Simulation summary

formula & symmetry & method & result \\
\hline
Ag$_{3}$NbTe$_{2}$Se$_{2}$ & Cmm2, orthorhombic & r2SCAN+rVV10 shifted to the HSE06 gap & long-wavelength refractive index 2.69; ε$_{inf}$ 7.25; refractive index at a wavelength of 589 nm 3.16; double refraction at long wavelengths 0.081; 589 nm birefringence 0.242; photon energy at which the direct absorption coefficient reaches 1 μm⁻¹ 2.24 eV \\
MnH2CPO6 & C2/m & r2SCAN+U & average spin moment per Mn atom including induced moments 5 μ_B \\
Mn$_{2}$AsPO$_{7}$ & Cm, monoclinic & r2SCAN+U shifted to the HSE06 gap & principal index of refraction at λ = 589 nm with vibration direction 33° from c 1.75; RI at 589 nm (along b) 1.78; refractive index n at 45° from [100] (λ = 589 nm) 1.78 \\
C$_{12}$H$_{10}$Na$_{2}$O$_{6}$P$_{2}$ & C2/c, monoclinic & r2SCAN+rVV10 & single-crystal elastic constant C11 80.5 GPa; single-crystal elastic constant C12 20.3 GPa; single-crystal elastic constant C13 43.2 GPa; single-crystal elastic constant C22 30.1 GPa; single-crystal elastic constant C23 20.7 GPa; single-crystal elastic constant C33 47.8 GPa \\
CdIn2I2Br2 & C2/m & r2SCAN+rVV10 & electron effective mass 0.58 m₀ \\
U2N2S & P-3m1 & r2SCAN & optical dielectric constant (real part, 633 nm) 3.7; imaginary permittivity ε″ at 633 nm 7.6 \\
VPd12Ga3 & P4/mmm & r2SCAN & 3d-projected local density of states at the Fermi level per eV per vanadium atom 1.67; 4d-projected local density of states at the Fermi level per eV per palladium atom 0.69; 4s-projected local density of states at the Fermi level per eV per gallium atom 0.15; 4p-projected local density of states at the Fermi level per eV per gallium atom 0.15 \\
MgMnAu$_{2}$ & P4/mmm, tetragonal & r2SCAN & Drude plasma energy ħΩ_p 6.21 eV; root-mean-square Fermi velocity 9.23 ×10⁵ m/s; resistivity–mean free path product (ρλ) 12.2 ×10⁻¹⁶ Ω m²; smallest principal plasma frequency 5.94 eV; largest principal plasma frequency 6.35 eV; resistivity–mean free path product along the best axis 12.0 ×10⁻¹⁶ Ω m² \\